Computed values

Ga3Ir4ScLa2 in C222, no. 21 / vdW-DF / DOS within ~0.4 eV of EF 0.570 states/eV per atom
Pt2La3Ge4 in C2/m, no. 12 / r2SCAN meta-GGA / DOS within ~0.4 eV of EF 0.474 states/eV per atom
AgPt4La in F-43m, no. 216, In(Ag) center, substitution level 1/8 / r2SCAN meta-GGA / DOS within ~0.4 eV of EF 0.523 states/eV per atom
InTi4GeN2 in P-6m2, no. 187, C(N) center, substitution level 1/8 / DFT-LDA / DOS within ~0.4 eV of EF 0.529 states/eV per atom